1. 3R-MoSeS [R3m], at 600 K: r2SCAN+rVV10 median speed (heat carriers along the best direction) 2.8 km/s, median lifetime (heat carriers along the best direction) 14 ps
2. BaZrO3 [I4/mcm], Ba 3d5/2 core level: DFT-HSE06 binding energy from the valence band top 773.31 eV
3. TbRhSi3 [I4mm], electrons: DFT-HSE06 Seebeck coefficient at 600 K (doping 1e+18 per cm³) 3 μV/K, Seebeck coefficient at 600 K (doping 1e+19 per cm³) 3 μV/K, Seebeck coefficient at 600 K (doping 1e+20 per cm³) 3 μV/K, Seebeck coefficient at 600 K (doping 1e+21 per cm³) 4 μV/K
4. monoclinic ScMoO$_{4}$F [C2/m]: DFT-r2SCAN highest phonon frequency 1006 cm-1, highest longitudinal phonon frequency at gamma 1006 cm-1, mean phonon frequency 368 cm-1, Debye temperature of the mean phonon frequency 707 K, widest phonon gap 286 cm-1, zero point energy 68.5 meV/atom
5. tetragonal MgInAlS$_{4}$ [I-4]: DFT-r2SCAN isochoric specific heat at 298 K 0.517 J/(g K)
6. InAgGeS4 [I-4], temp. 600 K: r2SCAN+rVV10 median free path (heat carriers) 18 nm, median speed (heat carriers) 1.7 km/s, median lifetime (heat carriers) 9.6 ps
7. monoclinic BaRh(PO$_{4}$)$_{2}$ [C2/m]: DFT-r2SCAN rms displacement along one axis at 0 K (Ba) 0.041 Å, rms displacement along one axis at 0 K (Rh) 0.031 Å, rms displacement along one axis at 0 K (P) 0.040 Å, rms displacement along one axis at 0 K (O) 0.059 Å
8. SrMg2CrN4 [Pmn21]: DFT-r2SCAN elastic constant (C44) 30.3 GPa, elastic constant (C55) 66.1 GPa, elastic constant (C66) 67.2 GPa